amorphous GaZnO_x (Ga/Zn = 1/5), O atom (bonded to 4 Zn; 3.32 Å from the defect) at an O vacancy (charge +2; the missing O was bonded to 1 Ga and 3 Zn; nearest metals Zn at 1.8 Å, Zn at 2.1 Å, Zn at 2.3 Å, Ga at 2.5 Å and Zn at 3.2 Å) by DFT-r2SCAN (remark: such values missed their lab check; a learned potential made the glass) → ¹⁷O quadrupole coupling C_Q (eQV_zz/h) -1.62 MHz, asymmetry parameter of the nuclear quadrupole interaction 0.73
orthorhombic hafnium oxide in Pca21, N_O-Zr_Hf associate, charge 0, spin 1/2, on the O site with 3 Hf at a mean 2.10 Å, about C1 symmetry, nucleus: O with 4 Hf at 2.12 to 2.26 Å, 2.8 Å from the atom with the most spin by PBEsol on HSE06 geometries (remark: the electron may be partly the host's own) → ¹⁷O isotropic hyperfine coupling constant -6.76 MHz, axial component of the ¹⁷O hyperfine tensor, (A∥ − A_iso)/2 -5.09 MHz, eQV_zz/h at the ¹⁷O nucleus -1.05 MHz, atomic spin population (Voronoi partitioning) 0.032 electrons
amorphous In-Ga-Zn oxide (In:Ga:Zn = 1:3:6), Zn atom (neighbours O at 1.93, 2.00 and 2.01 Å; H at 1.64 Å; nearest metal Zn at 2.93 Å; 1.64 Å from the defect) at an O vacancy holding one H (charge +1; as H on metal; the missing O was bonded to 4 Zn; nearest metals Zn at 1.8 Å, Zn at 2.1 Å, Zn at 2.7 Å, Zn at 2.8 Å and Ga at 3.5 Å) by DFT-r2SCAN (remark: such values missed their lab check; a learned potential made the glass) → ⁶⁷Zn quadrupolar coupling constant C_Q -13.2 MHz, asymmetry parameter of the nuclear quadrupole interaction 0.33
BN in F-43m, Zn on B's site, net spin 2 μB at charge +1 and 1 μB at charge 0 by HISS (remark: such values missed their lab check) → vertical PL energy, conduction band electron captured by the defect at q = +1 5.93 eV, vertical photoionisation energy for hole release from charge state +1 0.72 eV